First-principles data

We ran G0W0@r2SCAN on Cs4P2O7 (C2/m) and found that its calculated smallest vertical QP gap minus fundamental QP gap (G₀W₀ without e–h interaction) is 0.00 eV.
When BeK4As2 (R-3m) is calculated with G0W0@r2SCAN, the calculated smallest vertical QP gap minus fundamental QP gap (G₀W₀ without e–h interaction) is 0.02 eV.
We ran G0W0@r2SCAN on BaB2O4 (Pnnm) and found that its calculated smallest vertical QP gap minus fundamental QP gap (G₀W₀ without e–h interaction) is 0.05 eV.
When LiClO4 (Pnma) is calculated with G0W0@r2SCAN, the calculated smallest vertical QP gap minus fundamental QP gap (G₀W₀ without e–h interaction) is 0.05 eV.
We ran G0W0@r2SCAN on TiGe2O6 (Pnnm) and found that its calculated smallest vertical QP gap minus fundamental QP gap (G₀W₀ without e–h interaction) is 0.00 eV.
We ran G0W0@r2SCAN on KH4F5 (P422) and found that its calculated smallest vertical QP gap minus fundamental QP gap (G₀W₀ without e–h interaction) is 0.15 eV.
When Al2GeO6H2 (C2/c) is calculated with G0W0@r2SCAN, the calculated smallest vertical QP gap minus fundamental QP gap (G₀W₀ without e–h interaction) is 0.00 eV.
We ran G0W0@r2SCAN on NaBa2TcH6 (Fm-3m) and found that its calculated smallest vertical QP gap minus fundamental QP gap (G₀W₀ without e–h interaction) is 0.27 eV.
When TaLa2LiO6 (R-3) is calculated with G0W0@r2SCAN, the calculated smallest vertical QP gap minus fundamental QP gap (G₀W₀ without e–h interaction) is 0.00 eV.
We ran G0W0@r2SCAN on CsHBr2 (I4/mcm) and found that its calculated smallest vertical QP gap minus fundamental QP gap (G₀W₀ without e–h interaction) is 0.00 eV.
When Hf4Lu2O11 (Cm) is calculated with G0W0@r2SCAN, the calculated smallest vertical QP gap minus fundamental QP gap (G₀W₀ without e–h interaction) is 0.22 eV.
We ran G0W0@r2SCAN on CdBaS2 (Pnma) and found that its calculated smallest vertical QP gap minus fundamental QP gap (G₀W₀ without e–h interaction) is 0.00 eV.
We ran G0W0@r2SCAN on Nb3LaO6 (Cm) and found that its calculated smallest vertical QP gap minus fundamental QP gap (G₀W₀ without e–h interaction) is 0.32 eV.
When SrHfB2O6 (R-3) is calculated with G0W0@r2SCAN, the calculated smallest vertical QP gap minus fundamental QP gap (G₀W₀ without e–h interaction) is 0.11 eV.
We ran G0W0@r2SCAN on Pb5(AsO4)3Cl (P63/m) and found that its calculated smallest vertical QP gap minus fundamental QP gap (G₀W₀ without e–h interaction) is 0.27 eV.
When Rb3CdInCl6 (R-3c) is calculated with G0W0@r2SCAN, the calculated smallest vertical QP gap minus fundamental QP gap (G₀W₀ without e–h interaction) is 0.07 eV.